[r2SCAN+rVV10] clean GaN(000-1)-2×2 with Ga adatoms, neutral O atom on N's site, 1.05 nm² cell (remark: the polar slab has an unscreened field; the reference has a trapped carrier, so it depends on that one's depth): mean length of the O atom's bonds to the host (in the top atomic layer (a threefold site)) = 1.88 Å, mean length of the O atom's bonds to the host (in the fifth atomic layer) = 2.04 Å